* BiHgCsF6 [#149], neutral F vacancy defect, simulation box of 27 atoms: PBE0 (remark: doubtful: the result may have an error that comes from the set-up or the analysis) maximum local spin moment 0.245 μB
* NpNa4O5 [#87]: PBEsol polycrystalline shear modulus in the Voigt-Reuss-Hill approximation 34.21 GPa, Young's modulus (Voigt–Reuss–Hill average) 83.66 GPa, elastic tensor component C11 59.37 GPa, elastic tensor component C12 27.80 GPa, elastic tensor component C13 41.14 GPa, elastic tensor component C33 174.5 GPa
* LaSc5Rh4 [P4/mmm]: r2SCAN+SOC calculated E_gap 0.00 eV
* Sn6PtFeSr2 [#38]: r2SCAN electronic density of states near the Fermi level (within about 0.4 eV) 0.490 states/eV per atom